Simulation summary

compound & space group & functional & hole effective mass (harmonic mean over directions) [m₀] \\
\hline
SrAg2SiS4 & No. 23 & MGGAC & 0.437 \\
Ba2Cd4P2SbAs & No. 107 & DFT-r2SCAN & 0.342 \\